CuCl, (110) film, about 9 Å thick / MS2 / conduction band minimum below the vacuum level 3.94 eV
monoclinic SnSi₄GeC₄ [Cm] / PBE / ΔHf 0.20 eV atom⁻¹